First-principles data

Crystal & Space group & Theory & Result \\
\hline
La$_4$Si$_3$ & I$\bar{4}$3d & r2SCAN & d$_{NN}$(La–Si) 3.07 Å \\
SrIrGa$_6$ & P4/mmm & r2SCAN & minimum Ga–Ga interatomic distance 2.47 Å; d$_{NN}$(Ir–Ga) 2.55 Å; d$_{NN}$(Sr–Ga) 3.29 Å \\
C$_6$H$_6$N$_2$OS$_2$ & P2$_1$ & r2SCAN+rVV10 & d$_{NN}$(H–N) 1.01 Å; d$_{NN}$(C–H) 1.08 Å; minimum C–C interatomic distance 1.38 Å; d$_{NN}$(C–N) 1.38 Å; d$_{NN}$(O–S) 1.48 Å; d$_{NN}$(N–S) 1.53 Å \\
RuO2F & Pnna & r2SCAN & d$_{NN}$(Ru–O) 1.85 Å; d$_{NN}$(Ru–F) 2.04 Å \\